Relaxed structures from a DFT study of Ti on Ga's site next to a vacancy of Ga in Ga2O3 (C2/m)

They can include metastable forms and reference structures, such as a clean host or a free molecule. Learned potentials proposed many of the starting structures, and made any amorphous part.

A periodic cell (Ga66O102Ti, net moment 2 μB), relaxed in r2SCAN:
169
Lattice="-3.3555 -4.5596 -11.2827 -1.3864 -12.1589 5.6413 -10.8701 6.0794 -5.6413" pbc="T T T"
Ga -13.53 -1.393 -15.275
O -13.077 -4.569 -13.492
O -13.089 -1.505 -13.494
O -13.004 1.513 -13.431
Ga -10.179 -0.004 -12.953
Ga -10.161 -3.051 -12.939
O -9.156 -4.561 -12.651
O -9.186 -1.518 -12.658
Ga -13.408 -3.049 -12.353
Ga -13.43 -6.093 -12.327
Ga -13.433 -0.037 -12.291
O -11.521 -6.078 -11.651
O -11.524 -3.035 -11.652
O -11.532 0.022 -11.659
O -5.315 -4.559 -11.514
O -13.567 -7.611 -10.931
O -7.455 -6.075 -10.919
O -13.582 -4.571 -10.93
O -7.456 -3.042 -10.922
O -13.577 -1.523 -10.917
Ga -11.772 -10.641 -10.232
Ga -11.697 -7.601 -10.246
Ga -5.625 -6.081 -10.159
Ga -11.699 -4.563 -10.249
Ga -5.625 -3.038 -10.162
Ga -11.687 -1.523 -10.231
Ga -11.691 1.523 -10.213
O -3.688 -5.989 -9.975
O -9.787 -7.603 -9.909
O -9.793 -4.558 -9.908
O -9.78 -1.514 -9.919
O -9.777 1.519 -9.922
Ga -8.801 -9.13 -9.625
Ga -8.802 -6.078 -9.625
Ga -8.798 -3.042 -9.623
Ga -8.778 0.002 -9.622
O -12.05 -12.161 -9.081
O -12.054 -9.12 -9.086
O -12.039 -6.08 -9.085
O -12.042 -3.04 -9.083
O -5.933 -1.508 -9.052
O -12.034 0.002 -9.077
O -12.008 3.068 -9.075
O -5.928 -7.612 -9.05
O -6.024 -4.559 -9.012
O -8.32 -12.156 -7.856
O -8.326 -9.124 -7.85
O -8.337 -6.081 -7.851
O -8.34 -3.028 -7.847
O -8.338 0.015 -7.843
Ga -5.428 -10.688 -7.3
Ga -11.56 -9.122 -7.323
Ga -5.433 -7.625 -7.287
Ga -11.557 -6.074 -7.322
Ga -5.45 -4.567 -7.286
Ga -11.566 -3.019 -7.313
Ga -5.444 -1.514 -7.286
Ga -11.566 0.052 -7.299
Ga -11.573 3.17 -7.289
O -4.465 -12.228 -7.023
O -10.577 -10.641 -7.018
O -4.451 -9.148 -7.003
O -10.581 -7.602 -7.01
O -4.447 -6.083 -7.03
O -10.584 -4.547 -7.008
O -4.449 -3.047 -7.026
O -10.59 -1.491 -7.022
O -10.599 1.591 -7.029
O -10.538 4.65 -6.949
Ga -8.657 -13.675 -6.69
Ga -8.661 -10.645 -6.691
Ga -8.662 -7.603 -6.696
Ga -8.666 -4.556 -6.695
Ga -2.567 -3.018 -6.651
Ga -8.679 -1.507 -6.688
Ga -8.695 1.536 -6.677
O -6.787 -13.689 -5.995
O -6.769 -10.651 -5.999
O -12.913 -9.137 -6.021
O -6.775 -7.605 -5.997
O -12.902 -6.091 -6.031
O -6.784 -4.558 -5.986
O -6.786 -1.518 -5.996
O -6.786 1.52 -6
O -8.828 -12.159 -5.282
O -8.827 -9.121 -5.286
O -8.829 -6.081 -5.296
O -2.712 -4.549 -5.251
O -8.839 -3.034 -5.285
O -2.701 -1.502 -5.261
O -8.845 0.011 -5.283
O -8.827 3.05 -5.287
Ga -6.918 -12.175 -4.605
Ga -6.934 -9.132 -4.593
Ga -13.047 -7.621 -4.631
Ga -6.947 -6.083 -4.587
Ga -6.951 -3.036 -4.586
Ga -6.953 0.005 -4.591
Ga -6.956 3.036 -4.592
O -5.075 -15.289 -4.332
O -5.014 -12.23 -4.252
O -5.024 -9.148 -4.26
O -11.165 -7.592 -4.256
O -5.03 -6.093 -4.274
O -11.166 -4.556 -4.252
O -5.033 -3.037 -4.272
O -11.163 -1.491 -4.278
O -5.037 0.002 -4.263
O -11.149 1.589 -4.258
Ga -4.041 -13.809 -3.993
Ga -4.047 -10.691 -3.982
Ga -10.17 -9.125 -3.995
Ga -4.047 -7.62 -3.969
Ga -10.163 -6.072 -3.996
Ga -4.056 -4.565 -3.96
Ga -10.18 -3.014 -3.994
Ga -4.053 -1.517 -3.958
Ga -10.186 0.049 -3.982
O -7.276 -10.654 -3.439
O -7.273 -7.612 -3.435
O -7.276 -4.558 -3.431
O -7.288 -1.515 -3.431
O -7.294 1.517 -3.426
O -9.59 -6.08 -2.27
O -3.606 -13.707 -2.207
O -3.579 -10.641 -2.205
O -9.681 -9.131 -2.23
O -3.572 -7.6 -2.199
O -3.574 -4.56 -2.197
O -9.685 -3.028 -2.232
O -3.559 -1.519 -2.196
O -3.564 1.522 -2.201
Ga -6.836 -10.641 -1.66
Ga -6.815 -7.597 -1.658
Ga -6.811 -4.561 -1.656
Ga -6.812 -1.509 -1.657
O -5.836 -12.158 -1.36
O -5.834 -9.125 -1.363
O -5.821 -6.081 -1.374
O -5.826 -3.037 -1.373
O -11.925 -4.65 -1.307
Ga -3.922 -12.162 -1.069
Ga -3.926 -9.116 -1.051
Ga -9.988 -7.601 -1.12
Ga -9.989 -4.558 -1.123
Ga -3.842 0.002 -1.05
Ga -3.914 -6.076 -1.033
Ga -3.917 -3.039 -1.035
O -2.036 -9.116 -0.364
O -8.158 -7.597 -0.36
O -2.032 -6.068 -0.352
O -8.158 -4.564 -0.363
O -2.047 -3.028 -0.351
Ti -0.001 0 0
O -10.298 -6.08 0.232
O -4.081 -10.661 0.377
O -4.089 -7.604 0.371
O -4.092 -4.561 0.369
Ga -2.181 -10.602 1.009
Ga -2.184 -4.547 1.045
Ga -2.205 -7.59 1.071
O -6.427 -9.121 1.376
O -6.457 -6.079 1.369
Ga -5.434 -10.636 1.671
Ga -5.453 -7.588 1.657
O -2.61 -12.152 2.149
O -2.524 -9.134 2.212
O -2.536 -6.07 2.21
Ga -2.084 -9.245 3.994

A periodic cell (Ga66O102Ti, charge -2), relaxed in r2SCAN:
169
Lattice="-3.3555 -4.5596 -11.2827 -1.3864 -12.1589 5.6413 -10.8701 6.0794 -5.6413" pbc="T T T"
Ga -13.553 1.513 -15.265
O -13.078 -4.551 -13.508
O -13.081 -1.51 -13.501
O -13.084 1.51 -13.488
Ga -10.174 -3.003 -12.949
Ga -10.177 0.076 -12.938
O -9.209 -1.469 -12.65
O -9.205 -4.521 -12.627
Ga -13.428 -6.084 -12.372
Ga -13.428 -3.029 -12.354
Ga -13.414 0.002 -12.321
O -11.564 -6.075 -11.704
O -11.538 -3.027 -11.667
O -5.362 -4.495 -11.623
O -11.515 0.002 -11.639
O -13.605 -7.595 -10.958
O -7.369 -6.075 -11.036
O -13.605 -4.555 -10.957
O -7.459 -3.039 -10.902
O -13.577 -1.516 -10.929
Ga -11.74 -7.617 -10.303
Ga -11.734 -4.535 -10.309
Ga -11.692 -10.612 -10.212
Ga -5.671 -6.074 -10.214
Ga -5.565 -3.045 -10.236
Ga -11.675 -1.537 -10.221
Ga -11.672 1.523 -10.247
O -9.774 -10.552 -9.889
O -3.696 -6.072 -9.91
O -9.765 -1.613 -9.892
O -9.76 1.469 -9.914
O -9.883 -7.528 -9.795
O -9.88 -4.636 -9.799
Ga -8.783 -8.973 -9.595
Ga -8.781 -3.194 -9.597
Ga -8.792 -0.077 -9.627
O -12.04 -12.133 -9.069
O -12.11 -9.102 -9.085
O -5.895 -7.618 -9.069
O -11.967 -6.075 -9.133
O -5.906 -4.544 -9.055
O -12.106 -3.049 -9.089
O -5.885 -1.51 -9.077
O -12.02 -0.015 -9.078
O -11.996 3.035 -9.099
Ti -10.177 -6.08 -8.462
O -8.315 -0.026 -7.855
O -8.335 -12.144 -7.845
O -8.249 -9.11 -7.834
O -8.388 -6.084 -7.789
O -8.245 -3.057 -7.838
Ga -5.459 -10.646 -7.317
Ga -11.574 -8.965 -7.326
Ga -5.446 -7.603 -7.304
Ga -5.439 -4.559 -7.295
Ga -11.572 -3.186 -7.328
Ga -5.416 -1.513 -7.3
Ga -11.555 -0.067 -7.301
Ga -11.563 3.001 -7.319
O -10.475 -7.523 -7.124
O -10.472 -4.631 -7.128
O -4.465 -12.169 -7.04
O -10.59 -10.546 -7.031
O -4.463 -9.128 -7.017
O -4.458 -6.085 -6.997
O -4.448 -3.045 -7.013
O -10.581 -1.607 -7.034
O -10.563 1.471 -7.03
O -10.575 4.529 -7.009
Ga -8.683 -13.682 -6.676
Ga -8.68 -10.622 -6.702
Ga -2.533 -3.035 -6.687
Ga -8.663 -1.547 -6.711
Ga -8.66 1.5 -6.695
Ga -8.621 -7.624 -6.614
Ga -8.615 -4.542 -6.62
O -6.785 -13.666 -6.01
O -6.778 -10.643 -5.994
O -12.896 -9.12 -6.021
O -6.75 -7.604 -5.966
O -6.75 -4.564 -5.965
O -6.765 -1.514 -5.997
O -6.775 1.52 -6.005
O -12.986 -6.084 -5.887
O -8.84 -12.161 -5.284
O -8.817 -9.132 -5.256
O -2.7 -4.572 -5.272
O -8.811 -3.033 -5.264
O -2.737 -1.584 -5.3
O -8.826 -0.01 -5.291
O -8.838 3.04 -5.276
O -8.791 -6.084 -5.219
Ga -6.942 -12.161 -4.602
Ga -6.928 -9.13 -4.569
Ga -13.079 -7.554 -4.635
Ga -6.927 -6.075 -4.551
Ga -6.928 -3.022 -4.564
Ga -6.937 0.006 -4.593
Ga -6.953 3.059 -4.587
O -5.037 -15.193 -4.268
O -5.027 -12.153 -4.285
O -5.023 -9.11 -4.265
O -11.151 -7.638 -4.296
O -11.155 -4.563 -4.301
O -5.037 -3.037 -4.262
O -11.154 -1.521 -4.284
O -5.038 0.03 -4.273
O -11.159 1.516 -4.274
O -5.02 -6.07 -4.242
Ga -4.046 -13.68 -3.987
Ga -4.039 -10.635 -3.978
Ga -10.181 -9.156 -3.974
Ga -4.026 -7.592 -3.965
Ga -10.202 -6.1 -4.016
Ga -4.028 -4.541 -3.957
Ga -10.183 -3.05 -3.995
Ga -4.046 -1.501 -4.006
Ga -10.17 0.002 -3.999
Ga -10.207 3.059 -3.996
O -7.274 -10.649 -3.422
O -7.278 -7.608 -3.415
O -7.284 -4.547 -3.413
O -7.269 -1.502 -3.415
O -7.296 1.537 -3.438
O -3.559 -1.509 -2.262
O -3.579 -13.695 -2.227
O -3.59 -10.62 -2.213
O -9.704 -9.136 -2.202
O -3.594 -7.586 -2.189
O -9.731 -6.098 -2.225
O -3.593 -4.537 -2.181
O -9.716 -3.052 -2.227
O -3.617 1.525 -2.183
Ga -6.793 -10.658 -1.645
Ga -6.83 -7.601 -1.642
Ga -6.816 -4.549 -1.646
Ga -6.797 -1.5 -1.624
O -5.789 -12.166 -1.372
O -5.841 -9.115 -1.366
O -5.846 -6.078 -1.357
O -11.962 -4.562 -1.378
O -5.844 -3.036 -1.339
Ga -3.814 -12.164 -1.068
Ga -10.071 -4.578 -1.076
Ga -3.926 -9.12 -1.029
Ga -10.063 -7.605 -1.048
Ga -3.931 -6.057 -1.029
Ga -3.916 -2.975 -1.004
Ga -3.921 -0.046 -1.006
O -2.027 -9.127 -0.378
O -2.031 -6.099 -0.365
O -8.189 -4.566 -0.377
O -1.995 -3.109 -0.368
O -8.174 -7.59 -0.35
O -4.134 -10.57 0.368
O -4.099 -7.58 0.366
O -10.235 -6.086 0.357
O -4.102 -4.552 0.379
Ga -2.214 -10.704 1.005
Ga -2.199 -7.622 1.03
Ga -2.203 -4.559 1.03
O -6.436 -9.07 1.39
Ga -5.436 -10.6 1.679
Ga -5.445 -7.532 1.66
O -2.537 -9.142 2.182
O -2.535 -6.092 2.19
O -2.571 -12.17 2.263
Ga -2.084 -12.178 4.007
Ga -2.102 -9.137 3.958
